DFT results

r2SCAN+rVV10 predicts that the L12 NbIr3 (110)/tetragonal AlInP2 (100) [zincblende (110)] interface has a shortest film–substrate distance of 2.18 Å and an interfacial dipole energy of -0.25 eV.

r2SCAN+rVV10 gives the tetragonal Sr2TiO4 (001)/TiO2 (112) [I41/amd] interface a separation work of 0.80 J/m², a shortest film–substrate distance of 2.47 Å and an interfacial dipole energy of -1.34 eV.

r2SCAN+rVV10 predicts that the Ta2C (01−12)/CuZn (110) interface has an ideal work of separation (W_sep) of 3.50 J/m², a W_ad (capped at 2γ_metal) of 3.23 J/m², a contact angle (CA) of 0 deg and an interfacial separation of 1.82 Å.

r²SCAN gives CaAg on top of GaN (000-1) an interfacial energy of 1.06 J/m².

r2SCAN+rVV10 with HSE06 band edges predicts that Im-3m Fe(100) on Pca21 CoAsS(010) (remark: this method failed a lab check: a barrier's change between two metals on one substrate) has a Schottky barrier to the conduction band of 0.68 eV and a Schottky barrier to the valence band of 1.10 eV.

r2SCAN+rVV10 predicts that P63/mmc BN(0001) on F-43m ZrCoBi(110) has a separation work of 0.39 J/m², a shortest film–substrate distance of 2.90 Å and an interfacial dipole energy of -0.78 eV.

r2SCAN+rVV10 gives the trigonal CaZn2P2 (0001)/InSe (0001) [P-6m2] interface a separation work of 0.45 J/m², a shortest film–substrate distance of 2.75 Å and an interfacial dipole energy of 0.48 eV.

r2SCAN+rVV10 predicts that the β-W (100)/marcasite-type CuSe2 (010) interface has a separation work of 3.41 J/m², a shortest film–substrate distance of 2.49 Å and a Φ(W) − Φ(CuSe2) of -0.04 eV.

r2SCAN+rVV10 gives Pnma Cr3C2(001) on Fm-3m LaP(100) (remark: this method failed a lab check: work of separation) a separation work of 2.47 J/m².

r2SCAN+rVV10 predicts that R3c LiNbO3(11-20) on I4/mmm Ba2ZrS4(101) has a separation work of 1.06 J/m², a shortest film–substrate distance of 2.03 Å and an interfacial dipole energy of 1.11 eV.

r²SCAN predicts that interstitial Cl at the NiSi(100)/Si(111) interface (0.65×10¹⁴/cm²) (remark: another sort of site lies lower; the contact is strongly strained; an idealized interface; this method failed its lab check) has an energy of segregation from the silicon interior to the interface of -1.41 eV and an energy to transfer the dopant from the NiSi interior to the interface of -3.32 eV.

r2SCAN+rVV10 predicts that the Mo-ended MoB2 (0001)/RuAl (110) interface has an ideal work of separation (W_sep) of 4.82 J/m², a W_ad (capped at 2γ_metal) of 4.82 J/m², a contact angle (CA) of 38 deg and an interfacial separation of 2.27 Å.

r2SCAN+rVV10 with HSE06 band edges gives Pm-3m LaZn(110) on Cm ScAl3N4(010) [wurtzite (11-20)] (remark: this method failed a lab check: a barrier's change between two metals on one substrate) a Schottky barrier to the conduction band of 1.93 eV and a Schottky barrier to the valence band of 3.11 eV.

r2SCAN+rVV10 gives the β′-NbRu (101)/orthorhombic Si2CN4 (100) interface a shortest film–substrate distance of 2.04 Å and an interfacial dipole energy of -0.27 eV.

r2SCAN+rVV10 predicts that the monoclinic Nb2O5 (111)/hexagonal CdS (11-20) interface has a separation work of 0.52 J/m², a shortest film–substrate distance of 2.24 Å and an interfacial dipole energy of 0.31 eV.

r2SCAN+rVV10 with HSE06 band edges predicts that a MAX-phase Ti2GaN (10-10)/cubic TiPtSn (110) Schottky contact (remark: this method failed a lab check: a barrier's change between two metals on one substrate) has a Schottky barrier to the conduction band of 0.79 eV and a Schottky barrier to the valence band of 0.42 eV.